Compound, Symmetry, Case, Functional, Remark, Result, measured
CoAg, P-6m2, "-3% uniaxial strain along [11-20], other dimensions held", GGA-PBE, -, N(E) within ~0.2 eV of E_F 0.976 states/eV per atom; mean carrier speed at the Fermi energy 3.434 10⁵ m/s; spin polarization ratio near the Fermi energy -70.00 %; maximum atom-resolved spin moment 1.799 Bohr magnetons; strain-induced change in total energy 10.79 meV atom⁻¹; uniaxial stress (tension positive) -8.100 GPa, -
tantalum rhenium molybdenum phosphide (TaReMo2P4), "Pmm2, no. 25", -1% biaxial strain in the (001) plane, PET-MAD-S 1.6 (machine-learned potential), -, strain-induced change in total energy 3.800 meV atom⁻¹; half-trace of the in-plane stress tensor (compression negative) -4.245 GPa, -
BaNaAgSnSe4, "C2, no. 5", at 4 GPa, GGA-PBE, doubtful, static ε_r 14.8, -
PdNi3Ge2Si2, Pm, -, DFT-LDA, -, N(E) within ~0.2 eV of E_F 0.268 states/eV per atom, -
CoCu2Al3, Fmm2, -, SCAN, -, N(E) within ~0.2 eV of E_F 0.409 states/eV per atom, -
Sn2Si3Ge5, "Cm, no. 8", -1.2% biaxial strain in the (100) plane, GGA-PBEsol, -, maximum distance from Si to its first-shell neighbors 2.592 Å; lattice strain perpendicular to the (100) planes 0.719 %, -
WMoSeS2Te, -, "sheet, +1.6% uniaxial strain along a shortest lattice vector, other dimensions held", GGA-PBE, doubtful, E_vac − E_VBM 5.72 eV, -
Na3ScCl6, P21/c, -1.6% biaxial strain in the (001) plane, GGA-PBE, -, maximum distance from Cl to its first-shell neighbors 3.044 Å; lattice strain perpendicular to the (001) planes 1.536 %, -
Mo4SSe4Te3, "Pm, no. 6", -, rVV10, -, formation energy per atom -0.47 eV/atom, -
In4AlBP6, "P3m1, no. 156", -, PET-OMAD-S (machine-learned potential), -, bulk modulus K 73 GPa, -
half-Heusler LuNiBi, -, -1% biaxial strain in the (001) plane, HSE06 hybrid DFT, "doubtful: the run may have ended in a false, metastable or unconverged electronic or spin state", calculated band gap E_g 0.21 eV, -
MnPS3, "C2/m, no. 12", -4.5% uniaxial strain along [100], DFT-LDA, -, magnetic moment 0.00 μ_B/atom, -
hafnium titanium oxide (HfTiO4), "Pc, no. 7", -0.75% uniaxial strain along [001], r2SCAN meta-GGA, -, maximum distance from Hf to its first-shell neighbors 2.366 Å; average lateral strain 0.199 %, -
scheelite-type AgTcO4, -, +3% uniaxial strain along [001], GGA-PBE, -, electron effective mass 1.08 m0, -
niobium carbide (NbC2), "P6/mmm, no. 191", -, GGA-PBEsol, -, "N(E) within ~0.2 eV of E_F 0.450 states/eV per atom; mean carrier speed at the Fermi energy 8.198 10⁵ m/s; directionally averaged bare plasma frequency 10.30 eV; basal-plane Drude plasma energy ħω_p 10.17 eV; intraband plasma energy for polarisation parallel to the c axis 10.55 eV; product of resistivity and electron mean free path, averaged over directions 4.206 10⁻¹⁶ Ω m²", -
Ti6BSi2, P-62m, +1% biaxial strain in the (0001) plane, GGA-PBE, -, lattice strain perpendicular to the (0001) planes -0.819 %, -
NaMnAsO4, "Pnma, no. 62", -, DFT-LDA, not the ground state; doubtful: it includes the strain energy of another functional's geometry, formation energy per atom -1.66 eV/atom, -
rock-salt GaN, -, -, WC, -, calculated band gap E_g 0.23 eV, "GaN (2H, P63mc): band gap = 3.39 eV (300 K)"
TaS2, -, "sheet, +2% biaxial strain in its plane", GGA-PBE, -, work function 5.96 eV, -
Sc2PbS4, Pnma, +2.4% biaxial strain in the (001) plane, PBE0, -, calculated E_g (direct) 3.330 eV, -
InGaAlSb3, Imm2, +1.5% shear strain between [010] and [100], PET-OMat-S (machine-learned potential), without LO-TO splitting, maximum zone-center phonon frequency (no LO-TO splitting) 306 1/cm, -
L10 MnPd, P4/mmm, -, r2SCAN meta-GGA, not the ground state; doubtful, N(E) within ~0.2 eV of E_F 0.278 states/eV per atom, -
indium aluminum oxide (InAlO3), "R3m, no. 160", "+1.6% uniaxial strain along [0001], other dimensions held", GGA-PBE, -, mean nearest-neighbour (NN) spacing 1.970 Å; shortest Al–neighbor distance in the first coordination shell 1.892 Å; maximum distance from Al to its first-shell neighbors 1.939 Å, -
La2NiIn5Ga5 intermetallic, "I-4m2, no. 119", +0.8% biaxial strain in the (001) plane, GGA-PBE, -, mean atomic volume 24.1 Å³/atom, -